DFT results

formula & space group & system & theory & remark & result \\
\hline
tetragonal Fe3Ir & P4/mmm, no. 123 & nickel atom occupying an iridium lattice site, 1 out of 8 & r²SCAN+rVV10 & - & ΔE_sub 0.54 eV \\
(001) orthorhombic Au4Si surface & C2221, no. 20 & d_slab = 3.9 Å & HSE06 & doubtful: it includes the strain energy of another functional's geometry & surface energy σ 1.12 J m⁻² \\
Sr2Rh2GeSi & P4mm & neutral Si interstitial, 24-atom cell, from the pure elements & r²SCAN+rVV10 & - & formation energy -0.12 eV \\
tetragonal ZrCo2Ni4 & I4/mmm, no. 139 & - & PET-OMat-S (machine-learned potential) & - & C44 61.16 GPa; Poisson's ratio νH in the Hill approximation 0.334; longitudinal acoustic velocity (polycrystalline average) 5.580 km s⁻¹; transverse elastic wave velocity in the polycrystal 2.788 km s⁻¹; Debye temperature ΘD from the average sound velocity 403.8 K \\